Calculated properties

Task: estimate the DFT-PBEsol result for the band of the O-H stretch of weakly hydrogen-bonded OH bonded to Si (the lower in wavenumber of 2 such; 2 modes per cell) at the reacting site before the step O-SiMe3* + Si2Cl6 → O-Si(SiCl3)Cl2* + SiMe3Cl (earlier: SiMe3(NMe2) binds at O-H and loses NMe2 as HNMe2; SiCl3 = trichlorosilyl) on α-cristobalite SiO2(101) surface with 4.9 single silanol groups per nm² (lateral cell size 1.6 nm²).
Answer: mean length of the bonds involved in the stretch 0.984 Å